formula & symmetry & method & result \\
\hline
BeTi16V7O40 & P1 & r2SCAN+U & formation energy -3.05 eV atom⁻¹ \\
RuO2 & #87 & a learned potential, on slabs that it relaxed and DFT didn't & Wulff-averaged surface energy from slabs optimized by a machine learning interatomic potential without DFT relaxation 1.16 J m-2; surface area share of the dominant form in the equilibrium morphology (slabs relaxed by ML potential, not DFT) 32 %; equilibrium crystal shape (ECS) flatness (slabs relaxed by ML potential, not DFT) 1; Wulff shape elongation (MLIP-relaxed slabs, no DFT relaxation) 1.37; ECS sphericity from MLFF-relaxed slabs without DFT relaxation 0.93 \\
Ta2Ga2C & #194 & r²SCAN & bulk modulus B0 169 GPa \\
InGa3O6 & #8 & HSE06 & net magnetic moment μ 0.00 μB per atom \\